With HSE06 ΔSCF on r2SCAN+rVV10 geometries, we obtain for a Ru atom (bonded to 3 O of the surface) of the adsorbed product of the step O-H* + O-Ru(EtCp)* → (O)2Ru* + EtCpH (earlier: Ru(EtCp)(dmpd) binds at O-H and loses dmpd as Hdmpd; dmpd = 2,4-dimethylpentadienyl) on amorphous SiO2 surface with OH at an areal density of 4.1 nm⁻² (surface coverage 0.69 nm⁻²) (remark: not checked against measurements; one small patch, and a learned potential made the glass; the surface is metastable, as it has a lower form; the product may have lower forms; less sure, as electrons probably drifted into a level that the hole pulls down; about the mean of a spin-split line; functionals disagree widely; less sure for a transition metal in a compound) a core-level Ru 3d5/2 binding-energy shift (relative to Ru bonded to 10 C in gaseous Ru(EtCp)(dmpd)) of 3.59 eV. With r2SCAN meta-GGA, we obtain for In2O3 (cubic, Ia-3) with a substitutional Sb content of 4.8×10²⁰/cm³ (1.56% of In lattice sites) (neutral charge state, periodic dopant images, 6 O nearest neighbours, cell held at the pristine r2SCAN lattice) (remark: not checked against measurements) a change from spin-orbit coupling in the Fermi level's depth in the band (undoped host with as many electrons in rigid bands) of -0.001 eV. Calculations on the etch step (*Ge)GeF3 + F2(g) → *GeF + GeF4(g) (F2 breaking the last Ge-Ge back bond; once the site has reacted with 2 F2) on Si0.5Ge0.5(100) (2×1) reconstruction with one F on each atom of the dimers (periodic surface cell, 1.22 nm² in area) with r2SCAN+rVV10 (remark: not checked against measurements; one random arrangement of the alloy) yield a reaction energy (from the separated reactants to the separated products) of -5.24 eV. Calculations on Si–Sn bond cleavage in SiH2(OH)-SnH3 (a cluster model of SiGeSn) by HF2⁻ in aqueous solution (associative pathway, 3 additional explicit waters, etchant concentration 1 mol/L) with PBE0-D3(BJ)/SMD//B3LYP-D4 (remark: this method missed its lab check; the change with temperature is unreliable; rough, as its top isn't a saddle) yield a log10 of the Eyring rate per bond in s⁻¹ (80 °C, 1 mol/L of etchant) of 4.0.